When the bond-breaking step MoOCl$_{3}$* → MoOCl$_{2}$* + chlorine adatom on molybdenum (110) with a preadsorbed CH$_{3}$ density of 7.1 nm⁻² (simulation cell of 1.12 nm² in the surface plane) is calculated with harmonic transition-state theory on r²SCAN+rVV10//rev-vdW-DF2 (remark: the same calculation in rev-vdW-DF2 missed its lab check on clean surfaces' barriers; the barrier may be too high, as the path starts above the reactants' lowest state; the saddle has no imaginary mode on a rigid slab; the layer rearranges into a higher form than its reference, and a lower one may exist; an earlier saddle may be higher; may be too fast, as any rise to the separated fragments isn't counted), the log10 of the reaction probability per collision from the gas (300 °C, if the layer doesn't block it) is 0.0.
We ran harmonic transition-state theory on optB88-vdW//rev-vdW-DF2 on the reaction Al(N(CH3)2)3* → Al(N(CH3)2)2* + N(CH3)2* on Al-terminated RuAl(100) precovered with 1.9 (EtCp) per nm² (simulation cell of 1.61 nm² in the surface plane) (remark: the same calculation in rev-vdW-DF2 missed its lab check on clean surfaces' barriers; the layer has a lower arrangement that the search missed; the layer rearranges into a higher form than its reference, and a lower one may exist; the search may have missed a lower arrangement of the layer; may be too fast, as any rise to the separated fragments isn't counted) and found that its log10 of the reaction probability per collision from the gas (300 °C, if the layer doesn't block it) is 0.0.
When the reaction IrCp(CO)2* → Ir(CO)2* + (Cp)* on Ir(111) precovered with 5.0 O per nm² (simulation cell of 1.61 nm² in the surface plane) is calculated with harmonic transition-state theory on rev-vdW-DF2 (remark: this method missed its lab check on clean surfaces' barriers; DFT didn't follow the whole path; may be too fast, as any rise to the separated fragments isn't counted), the log10 of the reaction probability per collision from the gas (300 °C, if the layer doesn't block it) is 0.0.
When cleavage of SiH$_{2}$I$_{2}$* into SiHI$_{2}$* + H* on a Mo$_{3}$Si(110) slab terminated by Si and pre-covered by 3.7 N(CH$_{3}$)$_{2}$ per nm² (simulation cell of 1.35 nm² in the surface plane) is calculated with harmonic transition-state theory on RPBE//rev-vdW-DF2 (remark: the layer rearranges into a higher form than its reference, and a lower one may exist; the search may have missed a lower arrangement of the layer; any barrier to entering the layer is left out), the log10 of the reaction probability per collision from the gas (300 °C, if the layer doesn't block it) is -11.6.
We ran harmonic transition-state theory on optB88-vdW//rev-vdW-DF2 on the reaction TiI4* → TiI3* + I* on Al-terminated Al3Ti(110) precovered with 3.6 CH3CH(CH2)CH3 per nm² (1.4 nm² cell) (remark: the same calculation in rev-vdW-DF2 missed its lab check on clean surfaces' barriers; any barrier to entering the layer is left out; may be too fast, as any rise to the separated fragments isn't counted) and found that its log10 of the reaction probability per collision from the gas (300 °C, if the layer doesn't block it) is -4.2.
When the reaction HCOOH* → HCO* + OH* on Ru(0001) precovered with 1.3 dmpd per nm² (1.59 nm² cell, dmpd: 2,4-dimethylpentadienyl) is calculated with harmonic transition-state theory on rev-vdW-DF2 (remark: this method missed its lab check on clean surfaces' barriers; any barrier to entering the layer is left out), the log10 of the reaction probability per collision from the gas (300 °C, if the layer doesn't block it) is -0.1.
When the reaction SiH3Cl* → SiH2Cl* + H* on Si-terminated TaSi2(10-12) precovered with 3.9 N(CH3)2 per nm² (1.53 nm² cell) is calculated with harmonic transition-state theory on r²SCAN+rVV10//rev-vdW-DF2 (remark: the same calculation in rev-vdW-DF2 missed its lab check on clean surfaces' barriers; the saddle has no imaginary mode on a rigid slab; the layer rearranges into a higher form than its reference, and a lower one may exist; any barrier to entering the layer is left out), the log10 of the reaction probability per collision from the gas (300 °C, if the layer doesn't block it) is -2.7.
When the reaction Ti(N(CH3)2)2Cl2* → Ti(N(CH3)2)2Cl* + Cl* on Si-terminated C54-TiSi2(111) precovered with 8.8 Cl per nm² (simulation cell of 1.36 nm² in the surface plane) is calculated with harmonic transition-state theory on rev-vdW-DF2 (remark: this method missed its lab check on clean surfaces' barriers; the barrier may be too high, as the path starts above the reactants' lowest state; the saddle has no imaginary mode on a rigid slab; the surface itself rearranges; counts from the reactant's rearranged layer; the top may be too high, as its layer is in a higher form than the reactant's; the search may have missed a lower arrangement of the layer; may include a further rebuilding of the surface; may be too fast, as any rise to the separated fragments isn't counted), the log10 of the reaction probability per collision from the gas (300 °C, if the layer doesn't block it) is -18.2.
We ran harmonic transition-state theory on rev-vdW-DF2 on the reaction RuF5* → RuF4* + F* on Ru/Si-terminated CsCl-type RuSi(110) precovered with 16.5 Ru per nm² (0.97 nm² cell) (remark: this method missed its lab check on clean surfaces' barriers; may be too fast, as any rise to the separated fragments isn't counted) and found that its log10 of the reaction probability per collision from the gas (300 °C) is 0.0.
When the elementary step AlCl3* → AlCl2* + Cl* on Al3Sc(111) (Al/Sc termination, I precoverage 5.2 nm⁻²) (simulation cell of 1.16 nm² in the surface plane) is calculated with harmonic transition-state theory on RPBE//rev-vdW-DF2 (remark: the saddle has no imaginary mode on a rigid slab; the layer rearranges into a higher form than its reference, and a lower one may exist; any barrier to entering the layer is left out; may be too fast, as any rise to the separated fragments isn't counted), the log10 of the reaction probability per collision from the gas (300 °C, if the layer doesn't block it) is -11.5.
We ran harmonic transition-state theory on r²SCAN+rVV10//rev-vdW-DF2 on SiH$_{2}$Cl$_{2}$* dissociation into SiHCl$_{2}$* and H* on Si-terminated NbSi$_{2}$(10-12) with 5.2 preadsorbed I atoms per nm² (simulation cell of 1.53 nm² in the surface plane) (remark: the same calculation in rev-vdW-DF2 missed its lab check on clean surfaces' barriers; the layer rearranges into a higher form than its reference, and a lower one may exist; the barrier may be far too high, as the top wasn't joined to the reactant; any barrier to entering the layer is left out; no saddle, as the path falls straight to the products) and found that its log10 of the reaction probability per collision from the gas (300 °C, if the layer doesn't block it) is -3.5.
We ran harmonic transition-state theory on r²SCAN+rVV10//rev-vdW-DF2 on the reaction SiH4* → SiH3* + H* on Ni/Si-terminated NiSi(111) precovered with 1.9 Me-amd per nm² (1.54 nm² cell, Me-amd: N,N'-dimethylacetamidinate) (remark: the same calculation in rev-vdW-DF2 missed its lab check on clean surfaces' barriers; the search may have missed a lower arrangement of the layer) and found that its log10 of the reaction probability per collision from the gas (300 °C, if the layer doesn't block it) is -2.5.
When the reaction AlH(CH3)2* → Al(CH3)2* + H* on Al-terminated θ-CuAl2(001) precovered with 2.2 hfac per nm² (1.83 nm² cell, hfac: hexafluoroacetylacetonate) is calculated with harmonic transition-state theory on RPBE//rev-vdW-DF2 (remark: the layer has a lower arrangement that the search missed; counts from the reactant's rearranged layer; the search may have missed a lower arrangement of the layer), the log10 of the reaction probability per collision from the gas (300 °C, if the layer doesn't block it) is -8.5.
When the reaction NiCp(NO)* → Ni(cyclo[CCHCHCHCH])(NO)* + H* on Ni-terminated δ-Ni2Si(100) (axes b < a < c) precovered with 7.6 H per nm² (simulation cell of 1.05 nm² in the surface plane) is calculated with harmonic transition-state theory on rev-vdW-DF2 (remark: this method missed its lab check on clean surfaces' barriers; the barrier may be too high, as the path starts above the reactants' lowest state; the layer rearranges into a higher form than its reference, and a lower one may exist; may be too fast, as any rise to the separated fragments isn't counted), the log10 of the reaction probability per collision from the gas (300 °C, if the layer doesn't block it) is 0.0.
When the bond-breaking step CH$_{3}$CH$_{2}$OH* → CH$_{3}$CHOH* + hydrogen adatom on rhodium (111) with a preadsorbed CH$_{2}$CHCH$_{2}$ density of 3.0 nm⁻² (simulation cell of 1.01 nm² in the surface plane) is calculated with harmonic transition-state theory on RPBE//rev-vdW-DF2 (remark: any barrier to entering the layer is left out), the log10 of the reaction probability per collision from the gas (300 °C, if the layer doesn't block it) is -15.5.
We ran harmonic transition-state theory on optB88-vdW//rev-vdW-DF2 on the reaction Si2H6* → 2 SiH3* on Si-terminated IrSi(011) (axes b < a < c) precovered with 2.5 CH2CHCH2 per nm² (simulation cell of 1.57 nm² in the surface plane) (remark: the same calculation in rev-vdW-DF2 missed its lab check on clean surfaces' barriers; the path may rise further; any barrier to entering the layer is left out; only an estimate, as no saddle converged) and found that its log10 of the reaction probability per collision from the gas (300 °C, if the layer doesn't block it) is -3.9.
We ran harmonic transition-state theory on rev-vdW-DF2 on the dissociation of adsorbed Al(C$_{2}$H$_{5}$)$_{3}$ into adsorbed Al(C$_{2}$H$_{5}$)$_{2}$ and C$_{2}$H$_{5}$ on the Al/Ir-terminated IrAl(110) surface bearing 9.8 F atoms per nm² (simulation cell of 1.02 nm² in the surface plane) (remark: this method missed its lab check on clean surfaces' barriers; the layer has a lower arrangement that the search missed; the saddle has no imaginary mode on a rigid slab; the surface itself rearranges; the search may have missed a lower arrangement of the layer; may include a further rebuilding of the surface; any barrier to entering the layer is left out; may be too fast, as any rise to the separated fragments isn't counted) and found that its log10 of the reaction probability per collision from the gas (300 °C, if the layer doesn't block it) is 0.0.
We ran harmonic transition-state theory on rev-vdW-DF2 on the elementary step Al(acac)(CH$_{3}$)$_{2}$* → Al(CH$_{3}$)$_{2}$* + acac* on Pt(111) (acac: acetylacetonate) (remark: this method missed its lab check on barriers; a reactant or product has no intact minimum; further bonds break past the saddle) and found that its log10 of the reaction probability per collision from the gas (300 °C) is 0.0.
We ran harmonic transition-state theory on RPBE//rev-vdW-DF2 on the reaction Co(acac)3* → Co(acac)2* + acac* on Co/Si-terminated CoSi(100) precovered with 14.1 Si per nm² (1.56 nm² cell, acac: acetylacetonate) (remark: may be too fast, as any rise to the separated fragments isn't counted) and found that its log10 of the reaction probability per collision from the gas (300 °C) is -24.7.
When the reaction TaF5* → TaF4* + F* on Al-terminated Al3Ta(110) precovered with 17.2 H per nm² (1.4 nm² cell) is calculated with harmonic transition-state theory on RPBE//rev-vdW-DF2 (remark: the surface itself rearranges; the search may have missed a lower arrangement of the layer; may include a further rebuilding of the surface; any barrier to entering the layer is left out; may be too fast, as any rise to the separated fragments isn't counted), the log10 of the reaction probability per collision from the gas (300 °C, if the layer doesn't block it) is -5.5.